First-principles data

Q: What does DFT (r2SCAN) give for an O atom (bonded to 2 Ga and 1 Zn; 3.11 Å from the defect) at an O vacancy with one H 3.5 Å away (charge -1; as H on metal; the missing O was bonded to 1 In and 2 Ga; the metals nearest to the vacant site are In at 1.5 Å, Ga at 1.7 Å, In at 2.6 Å, Ga at 2.9 Å and Ga at 3.2 Å) in a-In–Ga–Zn–O with cation ratio In:Ga:Zn = 1:2:1 (remark: not checked against measurements; a learned potential made the glass; metals trap two of the electrons, and in HSE06 such forms are almost never as stable as charge +1; without the cell's charged background, about 0.2 eV higher per unit of positive charge; with the core hole its sign may differ)?
A: The O 1s binding energy shift without final-state effects, relative to the O average in the defect-free film is -0.69 eV and the initial-state contribution to the O 1s binding energy shift, referenced to the same atom with no defect present is -0.69 eV.

Q: What does DFT (r2SCAN) give for an O atom (bonded to 1 In and 2 Ga; 3.34 Å from the defect) at an O vacancy holding two H (charge +2; as one H on metal and a hydroxyl; the missing O was bonded to 3 Ga; nearest metals Ga at 1.8 Å, Ga at 2.3 Å, Ga at 2.7 Å, Ga at 3.0 Å and Ga at 3.0 Å) in amorphous indium gallium oxide with an atomic In:Ga ratio of 1:2 (remark: not checked against measurements; a learned potential made the glass; without the cell's charged background, about 0.2 eV higher per unit of positive charge; with the core hole its sign may differ)?
A: The O 1s binding energy shift without final-state effects, relative to the O average in the defect-free film is 0.18 eV and the initial-state contribution to the O 1s binding energy shift, referenced to the same atom with no defect present is 0.41 eV.

Task: estimate the DFT (r2SCAN) result for an O atom (bonded to 3 In and 1 Zn; to 2 In and 2 Zn without the defect; 3.05 Å from the defect) at an O vacancy holding one H (charge -1; as H on metal; the missing O was bonded to 1 In and 3 Zn; nearest metals Zn at 1.9 Å, Zn at 2.1 Å, In at 2.3 Å, Zn at 2.4 Å and Zn at 2.8 Å) in amorphous In-Zn oxide (In:Zn = 1:2) (remark: not checked against measurements; a learned potential made the glass; it may ionize in a larger cell; metals trap two of the electrons, and in HSE06 such forms are almost never as stable as charge +1; without the cell's charged background, about 0.2 eV higher per unit of positive charge; with the core hole its sign may differ).
Answer: O 1s binding energy shift without final-state effects, relative to the O average in the defect-free film -0.75 eV and initial-state contribution to the O 1s binding energy shift, referenced to the same atom with no defect present -0.25 eV

Q: What does DFT (r2SCAN) give for an O atom (bonded to 3 Ga; 2.94 Å from the defect) at an O vacancy holding one H (charge +1; as H on metal; the missing O was bonded to 2 Ga and 1 Zn; nearest metals Ga at 1.8 Å, Ga at 2.2 Å, Zn at 2.4 Å, Ga at 2.9 Å and Ga at 3.1 Å) in amorphous gallium zinc oxide with an atomic Ga:Zn ratio of 5:1 (remark: not checked against measurements; a learned potential made the glass; without the cell's charged background, about 0.2 eV higher per unit of positive charge; with the core hole its sign may differ)?
A: The O 1s binding energy shift without final-state effects, relative to the O average in the defect-free film is 0.61 eV and the initial-state contribution to the O 1s binding energy shift, referenced to the same atom with no defect present is 0.01 eV.

Q: What does DFT (r2SCAN) give for an O atom (bonded to 3 In and 1 Zn; 2.51 Å from the defect) at interstitial H (charge -1; as H on metal; nearest metals Zn at 1.7 Å, In at 2.1 Å, In at 2.2 Å, In at 3.0 Å and In at 3.0 Å) in amorphous indium zinc oxide with an atomic In:Zn ratio of 2:1 (remark: not checked against measurements; a learned potential made the glass; usually not the lowest form at this charge; without the cell's charged background, about 0.2 eV higher per unit of positive charge; with the core hole its sign may differ)?
A: The O 1s binding energy shift without final-state effects, relative to the O average in the defect-free film is 0.07 eV and the initial-state contribution to the O 1s binding energy shift, referenced to the same atom with no defect present is -0.24 eV.

Q: What does DFT (r2SCAN) give for an O atom (bonded to 1 In and 3 Zn; 2.31 Å from the defect) at an O vacancy (charge 0; the missing O was bonded to 1 Ga and 3 Zn; nearest metals Zn at 1.2 Å, Ga at 1.9 Å, Zn at 2.3 Å, Zn at 2.6 Å and Zn at 3.6 Å) in amorphous In-Ga-Zn oxide (In:Ga:Zn = 2:1:2) (remark: not checked against measurements; a learned potential made the glass; with the core hole its sign may differ)?
A: The O 1s binding energy shift without final-state effects, relative to the O average in the defect-free film is 0.12 eV and the initial-state contribution to the O 1s binding energy shift, referenced to the same atom with no defect present is 0.31 eV.

Task: estimate the DFT (r2SCAN) result for an O atom (bonded to 1 In and 3 Zn; 3.48 Å from the defect) at an O vacancy with one H 3.9 Å away (charge -1; as H on metal; the missing O was bonded to 1 In and 3 Zn; the metals nearest to the vacant site are Zn at 1.5 Å, Zn at 1.7 Å, Zn at 1.8 Å, Zn at 2.6 Å and Zn at 2.9 Å) in amorphous indium zinc oxide with an atomic In:Zn ratio of 1:3 (remark: not checked against measurements; a learned potential made the glass; metals trap two of the electrons, and in HSE06 such forms are almost never as stable as charge +1; without the cell's charged background, about 0.2 eV higher per unit of positive charge; with the core hole its sign may differ).
Answer: O 1s binding energy shift without final-state effects, relative to the O average in the defect-free film 0.07 eV and initial-state contribution to the O 1s binding energy shift, referenced to the same atom with no defect present -0.04 eV

Task: estimate the DFT (r2SCAN) result for an O atom (bonded to 3 In; 2.72 Å from the defect) at an O vacancy holding two H (charge 0; as two H on metals; the missing O was bonded to 4 In; nearest metals In at 2.1 Å, In at 2.2 Å, In at 2.3 Å, In at 2.4 Å and Ga at 3.2 Å) in amorphous In-Ga-Zn oxide (In:Ga:Zn = 4:1:1) (remark: not checked against measurements; a learned potential made the glass; with the core hole its sign may differ).
Answer: O 1s binding energy shift without final-state effects, relative to the O average in the defect-free film 0.02 eV and initial-state contribution to the O 1s binding energy shift, referenced to the same atom with no defect present -0.11 eV